Simulation summary

| Formula | Space group | Case | Functional | Result |
|---|---|---|---|---|
| Ag4AlTe2I3 | No. 119 | - | DD-RSH-CAM with spin-orbit coupling | theoretical band gap E_g 2.05 eV |
| CsScZr3N5 | No. 160 | - | r2SCAN+rVV10 | shear modulus μ 100 GPa; Young modulus 250 GPa |
| Na3Ta8N12 (001) | No. 12 | - | learned potential, on a structure that it relaxed and DFT didn't | ΔE_O* (MLFF energy and relaxation, not DFT-relaxed) -0.46 eV |
| LiAg2SbS4 | No. 82 | neutral Ag vacancy, Ag-rich growth conditions | r2SCAN+rVV10 | E_f 1.14 eV |